First-principles data

Compound  System  Functional  Remark  Result
amorphous SiO2 with 4.1 OH per nm²  reaction MoF6 → MoF5* + F* at a full inhibitor layer of bis(dimethylamino)dimethylsilane (bound by SiMe2(NMe2)2 + H* → SiC4H12N* + C2H7N; 2.1 per nm²), less one molecule per cell,, 1.45 nm² cell  optB88-vdW//r2SCAN+rVV10  not checked against measurements; its electronic state is in doubt; one patch of a glass that a learned potential made; the reference layer relaxed to a lower form; the slab has a lower form  transition-state energy relative to the adsorbed state 1.70 eV
otherwise hydrogen-covered silicon (110) surface  reaction Ge2H5* → GeH* + GeH4(g) (elimination from an adsorbed fragment; the group's GeH3 leaves with one of its own H atoms) at two bonded surface atoms (Si-Ge2H5 and Si-H), 1.25 nm² cell  RPBE//r2SCAN+rVV10  not checked against measurements  activation barrier 1.47 eV; Eb,rev referenced to the adsorbed products 0.26 eV; max(Ej − Ei) over all states i and later states j of the reaction path, including the desorbed state 1.47 eV